DFT results

With r2SCAN, we obtain for AlSiCN (P3m1) a highest phonon frequency of 981 cm-1, a highest longitudinal phonon frequency at gamma of 981 cm-1, a mean phonon frequency of 565 cm-1, a Debye temperature of the mean phonon frequency of 1084 K, a widest phonon gap of 41 cm-1 and a zero point energy of 105.1 meV/atom. Calculations on bartelkeite (PbFeGe₃O₇(OH)₂·H₂O) with r²SCAN+U yield a highest phonon frequency of 3524 cm-1, a highest longitudinal phonon frequency at gamma of 3524 cm-1, a mean phonon frequency of 652 cm-1, a Debye temperature of the mean phonon frequency of 1250 K, a widest phonon gap of 1846 cm-1 and a zero point energy of 121.2 meV/atom. With r2SCAN, we obtain for Li2Sr6Cr2ON8 (P-1) a highest phonon frequency of 862 cm-1, a mean phonon frequency of 345 cm-1, a Debye temperature of the mean phonon frequency of 663 K, a widest phonon gap of 154 cm-1, a zero point energy of 64.2 meV/atom and an isochoric specific heat at 298 K of 0.475 J/(g K). With r2SCAN, we obtain for bismuth selenite (Bi₂(SeO₃)₃) (P2₁/c) a highest phonon frequency of 826 cm-1, a highest longitudinal phonon frequency at gamma of 822 cm-1, a mean phonon frequency of 325 cm-1, a Debye temperature of the mean phonon frequency of 624 K, a widest phonon gap of 125 cm-1 and a zero point energy of 60.5 meV/atom. Calculations on Sr₂CaF₆ (Immm) with r2SCAN yield a highest phonon frequency of 421 cm-1, a highest longitudinal phonon frequency at gamma of 421 cm-1, a mean phonon frequency of 229 cm-1, a Debye temperature of the mean phonon frequency of 439 K, a widest phonon gap of 0 cm-1 and a zero point energy of 42.5 meV/atom. With r²SCAN+rVV10, we obtain for In₃SeF₇ (P3m1) a highest phonon frequency of 519 cm-1, a highest longitudinal phonon frequency at gamma of 519 cm-1, a mean phonon frequency of 236 cm-1, a Debye temperature of the mean phonon frequency of 454 K, a widest phonon gap of 36 cm-1 and a zero point energy of 44.0 meV/atom. In experiments on ZnGeP2 (tetragonal, I-42d), the Debye temperature is 428 K (single crystal). With r2SCAN, we obtain for ZnGeP2 (P-4m2) a highest phonon frequency of 406 cm-1, a highest longitudinal phonon frequency at gamma of 399 cm-1, a mean phonon frequency of 245 cm-1, a Debye temperature of the mean phonon frequency of 470 K, a widest phonon gap of 74 cm-1 and a zero point energy of 45.5 meV/atom. With r²SCAN+rVV10, we obtain for Ga₂SeS (P3̄m1) a highest phonon frequency of 346 cm-1, a mean phonon frequency of 191 cm-1, a Debye temperature of the mean phonon frequency of 366 K, a widest phonon gap of 28 cm-1, a zero point energy of 35.5 meV/atom and an isochoric specific heat at 298 K of 0.366 J/(g K). Calculations on orthorhombic sodium perchlorate (Cmcm) with r2SCAN yield a highest phonon frequency of 1207 cm-1, a highest longitudinal phonon frequency at gamma of 1207 cm-1, a mean phonon frequency of 456 cm-1, a Debye temperature of the mean phonon frequency of 876 K, a widest phonon gap of 301 cm-1 and a zero point energy of 84.9 meV/atom. Experiment gives CuGaTe2 (I-42d) a Debye temperature of 226 K (chalcopyrite, calorimetric, 0 K value, low-temperature specific heat). With r²SCAN+rVV10, we obtain for chalcopyrite copper gallium telluride (I4̄2d) a highest phonon frequency of 220 cm-1, a highest longitudinal phonon frequency at gamma of 219 cm-1, a mean phonon frequency of 134 cm-1, a Debye temperature of the mean phonon frequency of 257 K, a widest phonon gap of 15 cm-1 and a zero point energy of 24.9 meV/atom. Calculations on SrGa₂Se₂S₂ (Cccm) with r²SCAN+rVV10 yield a highest phonon frequency of 383 cm-1, a mean phonon frequency of 178 cm-1, a Debye temperature of the mean phonon frequency of 342 K, a widest phonon gap of 19 cm-1, a zero point energy of 33.2 meV/atom and an isochoric specific heat at 298 K of 0.360 J/(g K). With r²SCAN+U, we obtain for BaFe₂(P₂O₇)₂ (C2/c) a highest phonon frequency of 1242 cm-1, a mean phonon frequency of 494 cm-1, a Debye temperature of the mean phonon frequency of 948 K, a widest phonon gap of 162 cm-1, a zero point energy of 91.9 meV/atom and an isochoric specific heat at 298 K of 0.571 J/(g K). Calculations on Sr2Fe2OS2F2 (I4/mmm) with r2SCAN yield a highest phonon frequency of 528 cm-1, a mean phonon frequency of 210 cm-1, a Debye temperature of the mean phonon frequency of 404 K, a widest phonon gap of 57 cm-1, a zero point energy of 39.1 meV/atom and an isochoric specific heat at 298 K of 0.501 J/(g K). With r2SCAN, we obtain for potassium yttrium pentafluoride (K₂YF₅) (Pnma) a highest phonon frequency of 465 cm-1, a highest longitudinal phonon frequency at gamma of 465 cm-1, a mean phonon frequency of 218 cm-1, a Debye temperature of the mean phonon frequency of 418 K, a widest phonon gap of 0 cm-1 and a zero point energy of 40.5 meV/atom. Calculations on FeAs₃O₉ (Cc) with r²SCAN+U yield a highest phonon frequency of 1006 cm-1, a mean phonon frequency of 414 cm-1, a Debye temperature of the mean phonon frequency of 794 K, a widest phonon gap of 238 cm-1, a zero point energy of 77.0 meV/atom and an isochoric specific heat at 298 K of 0.546 J/(g K). Calculations on Ca₅Sn₂P₆ (Pbam) with r2SCAN yield a highest phonon frequency of 355 cm-1, a highest longitudinal phonon frequency at gamma of 355 cm-1, a mean phonon frequency of 190 cm-1, a Debye temperature of the mean phonon frequency of 365 K, a widest phonon gap of 10 cm-1 and a zero point energy of 35.4 meV/atom. With r²SCAN+rVV10, we obtain for TlIrBr6 (C2/m) a highest phonon frequency of 229 cm-1 and a highest longitudinal phonon frequency at gamma of 225 cm-1. With r²SCAN+rVV10, we obtain for C₆H₈KN₅O₂ (C2/c) a highest phonon frequency of 3411 cm-1, a highest longitudinal phonon frequency at gamma of 3411 cm-1, a mean phonon frequency of 1045 cm-1, a Debye temperature of the mean phonon frequency of 2004 K, a widest phonon gap of 1425 cm-1 and a zero point energy of 194.3 meV/atom. Calculations on ScAg₂ (I4/mmm) with r2SCAN yield a highest phonon frequency of 247 cm-1, a mean phonon frequency of 136 cm-1, a Debye temperature of the mean phonon frequency of 260 K, a widest phonon gap of 31 cm-1, a zero point energy of 25.2 meV/atom and an isochoric specific heat at 298 K of 0.275 J/(g K). Calculations on magnesium thiogallate (MgGa₂S₄) (R3̄m) with r²SCAN+rVV10 yield a highest phonon frequency of 474 cm-1, a highest longitudinal phonon frequency at gamma of 474 cm-1, a mean phonon frequency of 236 cm-1, a Debye temperature of the mean phonon frequency of 453 K, a widest phonon gap of 27 cm-1 and a zero point energy of 43.9 meV/atom. With r²SCAN+U+rVV10, we obtain for Cs₃MnBr₅ (I4/mcm) a highest phonon frequency of 251 cm-1, a highest longitudinal phonon frequency at gamma of 250 cm-1, a mean phonon frequency of 82 cm-1, a Debye temperature of the mean phonon frequency of 158 K, a widest phonon gap of 69 cm-1 and a zero point energy of 15.3 meV/atom. Calculations on Ba₂(O₂)F₂ (C2/m) with r2SCAN yield a highest phonon frequency of 883 cm-1, a mean phonon frequency of 213 cm-1, a Debye temperature of the mean phonon frequency of 409 K, a widest phonon gap of 502 cm-1, a zero point energy of 39.7 meV/atom and an isochoric specific heat at 298 K of 0.389 J/(g K). With r2SCAN, we obtain for Nb₃B₄ (Immm) a highest phonon frequency of 758 cm-1, a mean phonon frequency of 432 cm-1, a Debye temperature of the mean phonon frequency of 829 K, a widest phonon gap of 159 cm-1, a zero point energy of 80.4 meV/atom and an isochoric specific heat at 298 K of 0.376 J/(g K). With r²SCAN+rVV10, we obtain for SbSiSe3 (R-3) a highest phonon frequency of 543 cm-1, a mean phonon frequency of 169 cm-1, a Debye temperature of the mean phonon frequency of 323 K, a widest phonon gap of 121 cm-1, a zero point energy of 31.3 meV/atom and an isochoric specific heat at 298 K of 0.298 J/(g K).